Experiment gives GaO(OH) (α, orthorhombic, Pnma) an optical gap of 5.27 eV (direct allowed, sol-gel film on quartz annealed at 300 C, UV-VIS absorption). At the vdW-DF3-opt2 level, alpha-GaO(OH) shows a theoretical band gap of 3.41 eV.
According to DFT (r2SCAN), Os2 Si2 Sm1(001) surface (I4/mmm) has a work function of 2.33 eV.
According to hybrid DFT (HSE06), LuTiO3 (Pnma) has a theoretical least direct gap of 2.27 eV and a theoretical band gap with spin-orbit coupling of 2.15 eV.
According to DFT (PBEsol), Ga3 Pd4 Sn1 (P2₁) has a net magnetic moment of 0.00 μB/atom.
According to DFT (r2SCAN), Al5 Cu2 Mn9 (P4/mmm) has a density of 5.78 g/cm³, an energy above competing phases of 64 meV/atom, a cohesive energy of 3.61 eV/atom and a states at Fermi level of 0.54 per eV per atom.
At the hybrid DFT (HSE06) level, As1 Cs1 Ni2 O7 Si1 (R-3) shows a net magnetic moment of 0.00 μB/atom.
At the hybrid DFT (HSE06) level, Li1 Na1 Si1 Te4 Zn1 (I-4) shows a formation energy of -0.64 eV/atom.
At the DFT (r2SCAN) level, Ba2 F7 H1 Mo2 O5 (P-1) shows a net magnetic moment of 0.00 μB/atom.
According to DFT (r2SCAN), C7 Sc4 W4 (R3m) has a volume of 11.8 Å³/atom.
According to DFT (r2SCAN), Co1 Sc1 Si1(101) surface (Pnma) has a work function of 3.35 eV.
At the r²SCAN+rVV10 level, Cs12Br13 (C2/m) shows a net magnetic moment of 0.00 μB/atom.
At the HSE06+D3 level, massicot (PbO) shows a net magnetic moment of 0.00 μB/atom.
According to DFT (r2SCAN), Fe1 Ge1 W1 (F-43m) has a shear modulus of 119 GPa and a Young's modulus of 305 GPa.
At the r²SCAN+U+rVV10 level, Ag1 P2 S6 Y1 (Cc) shows a net magnetic moment of 0.00 μB/atom.
According to hybrid DFT (HSE06), Ruddlesden–Popper Sr₃Sn₂O₇ (Cmc2₁) (carriers: electrons) has an electron mass in HSE06, in the lightest direction of 0.34 mₑ, an electron mass in HSE06, in the heaviest direction of 0.54 mₑ, an assured density-of-states mass of the electrons in HSE06 of 0.40 mₑ, a complexity factor of the electrons in HSE06 of 1, an assured complexity factor of the electrons in HSE06 of 1 and a least vertical distance from the electrons' band to the next, near its edge, in HSE06 of 1.8 eV.
According to DD-r²SCANH with spin-orbit coupling, B8 Ca23 Hg1 O24 Sb8 (P3) has a theoretical band gap of 1.47 eV.